Simulation summary

According to r²SCAN, Ta at the Σ5 (210)[001] symmetric tilt grain boundary in fcc Cu (solute concentration per unit boundary area: 1.17 nm⁻²) (remark: this method missed its lab check) has a solute segregation energy from its most stable site in bulk Cu to the most favourable segregation site (negative for exothermic segregation) of -0.55 eV.